* amorphous In-Ga-Zn-O (In:Ga:Zn = 1:4:1), O vacancy holding one H (charge 0; as H on metal; the missing O was bonded to 1 In and 2 Ga; nearest metals Ga at 1.7 Å, In at 2.2 Å, Ga at 2.9 Å, Ga at 3.2 Å and Ga at 3.6 Å): DFT-HSE06 (remark: not checked against measurements; a learned potential made the glass; it may ionize in a larger cell) energy relative to the mean of the two neighbouring charge states (positive if this form is never stable) 1.05 eV
* amorphous In-Ga-Zn-O (In:Ga:Zn = 10:1:1), O vacancy holding one H (charge 0; as H on metal; the missing O was bonded to 3 In; nearest metals In at 2.1 Å, In at 2.1 Å, In at 3.1 Å, In at 3.7 Å and Ga at 3.7 Å): DFT-HSE06 (remark: not checked against measurements; a learned potential made the glass; it may ionize in a larger cell) energy relative to the mean of the two neighbouring charge states (positive if this form is never stable) 0.54 eV